Calculated properties

Q: What does r2SCAN+rVV10 give for La7Te8 (space group Fm-3m)?
A: The cell volume per atom is 35.6 Å^3/atom.

Q: What does r2SCAN give for LiYH4 (space group I4_1/a)?
A: The cell volume per atom is 10.9 Å^3/atom.

Q: What does r2SCAN+rVV10 give for CsGd2AgS4 (space group Cmcm)?
A: The cell volume per atom is 25.7 Å^3/atom.

Task: estimate the r2SCAN+rVV10 result for NaPrSnS3 (space group P3m1).
Answer: cell volume per atom 24.9 Å^3/atom

Task: estimate the r2SCAN+U result for VO2F (space group Pmm2).
Answer: cell volume per atom 14.4 Å^3/atom

Q: What does r2SCAN give for Sr2MgSnO6 (space group Fm-3m)?
A: The cell volume per atom is 13.2 Å^3/atom.

Q: What does r2SCANh give for Ca3Sb2 (space group P-3m1)?
A: The cell volume per atom is 34.0 Å^3/atom.

Task: estimate the r2SCAN+rVV10 result for LiTiIrSn (space group F-43m).
Answer: cell volume per atom 15.3 Å^3/atom

Task: estimate the r2SCAN result for RbBiO3 (space group Pn-3).
Answer: cell volume per atom 17.6 Å^3/atom

Task: estimate the r2SCAN+rVV10 result for Ti3Ru2OsP3 (space group Amm2).
Answer: cell volume per atom 13.6 Å^3/atom

Q: What does r2SCAN give for CaCo4 (space group I4/mmm)?
A: The cell volume per atom is 14.9 Å^3/atom.

Task: estimate the r2SCAN result for Ta3O5F4 (space group C2/m).
Answer: cell volume per atom 15.4 Å^3/atom